DFT results

HSE run on Ni7Ga2O10 (space group P-1) finished: formation energy = -1.56 eV/atom
r²SCAN run on Hf4C2S3 (space group R3m) finished: formation energy = -1.43 eV/atom
r²SCAN+rVV10 run on potassium tellurite (K₂TeO₃) (space group #147) finished: formation energy = -1.69 eV/atom
r²SCAN run on Nb2 Ni9 Re1 (space group #12) finished: formation energy = -0.16 eV/atom
r²SCANh run on Ga15 In16 P31 Si2 (space group #6) finished: formation energy = -0.41 eV/atom
r²SCAN+rVV10 run on F7 O11 Rb6 Sb1 Te5 (space group #2) finished: formation energy = -1.96 eV/atom
r²SCAN+U run on Ni13Rh2O16 (space group R-3m) finished: formation energy = -1.16 eV/atom
HSE run on Ag1 Cu1 La2 O2 Se2 (space group #49) finished: formation energy = -2.17 eV/atom
r²SCAN run on As1 Li2 Pt3 (space group #166) finished: formation energy = -0.58 eV/atom
r²SCAN run on double perovskite Ca₂GaTaO₆ finished: formation energy = -3.05 eV/atom
r²SCAN+U run on Mg8 Mo15 O32 Zn1 (space group #8) finished: formation energy = -2.23 eV/atom
r²SCAN run on N7 Y6 (space group #8) finished: formation energy = -1.68 eV/atom